DFT results

DFT (PBE) run on MgSiO₃ (R-3c, #167) finished: electron effective mass m* = 0.37 m_e
DFT (PBE) run on BN (F-43m), +3% biaxial strain in the (110) plane finished: electron effective mass m* = 0.39 m_e
PBE+D3(BJ) run on MgZn₂O₃ (I-4m2, #119), +3% uniaxial strain along [001] finished: electron effective mass m* = 0.23 m_e
r2SCAN meta-GGA run on antifluorite Rb2S (Fm-3m), +2.25% uniaxial strain along [001] finished: electron effective mass m* = 0.36 m_e
DFT (PBEsol) run on Li2O (Fm-3m), at 2.5 GPa finished: electron effective mass m* = 0.50 m_e
DFT (PBEsol) run on GaB2N2P (I-4m2), +1.2% biaxial strain in the (001) plane finished: electron effective mass m* = 0.41 m_e
PBE+D3 run on GaP, at 2 GPa (remark: doubtful) finished: electron effective mass m* = 0.32 m_e; vs experiment: GaP (zincblende, F-43m) at ambient pressure: electron mass 0.35 m_e (X minimum)
DFT (PBEsol) run on rock-salt NaBr (Fm-3m) finished: electron effective mass m* = 0.31 m_e
r2SCAN meta-GGA run on zinc-blende BeS (F-43m, #216) finished: electron effective mass m* = 0.36 m_e
DFT (PBE) run on Li3Sb (Fm-3m) finished: electron effective mass m* = 0.37 m_e
DFT (PBE) run on SnGeO4 (Cmmm) finished: electron effective mass m* = 0.19 m_e
SCAN run on RbI (Pm-3m, #221), on the lattice of CsI finished: electron effective mass m* = 0.32 m_e; vs experiment: unstrained RbI (phase not stated): electron mass 0.72 m_e (polaron mass, at 5 K or lower, cyclotron resonance)
PW91 run on BeTe (F-43m), -2% uniaxial strain along [111] finished: electron effective mass m* = 0.37 m_e
PBE+D3(BJ) run on AlB2N3 (I-4m2), +0.8% biaxial strain in the (001) plane finished: electron effective mass m* = 0.39 m_e
DFT-LDA run on zinc-blende BAs, -2.4% biaxial strain in the (001) plane finished: electron effective mass m* = 0.29 m_e
r2SCAN meta-GGA run on AlBP₂ (P-4m2, #115), at 10 GPa finished: electron effective mass m* = 0.44 m_e